half-Heusler MnNiSb, reaction: uptake_N2 by the RPA on a reaction (on r2SCAN's orbitals) -> energy given off on taking up N2 by the RPA 0.68 eV per molecule
yttrium gold germanide YAuGe (space group P63mc), reaction: uptake_N2 by the RPA on a reaction (on r2SCAN's orbitals) -> energy given off on taking up N2 by the RPA 2.66 eV per molecule
orthorhombic BMn2 by the RPA on a reaction (on r2SCAN's orbitals, with some energies from r2SCAN) (remark: from its rivals) -> energy given off on taking up N2 by the RPA 3.19 eV per molecule
alpha-AsMn (space group P63/mmc), reaction: uptake_N2 by the RPA on a reaction (on r2SCAN's orbitals) -> energy given off on taking up N2 by the RPA 0.16 eV per molecule
half-Heusler BiLaPt, reaction: uptake_N2 by the RPA on a reaction (on r2SCAN's orbitals) -> energy given off on taking up N2 by the RPA 0.60 eV per molecule
GeMg3Po4 (space group Pm-3m), reaction: uptake_N2 by the RPA on a reaction (on r2SCAN's orbitals, with some energies from r2SCAN) (remark: from its rivals) -> energy given off on taking up N2 by the RPA 1.03 eV per molecule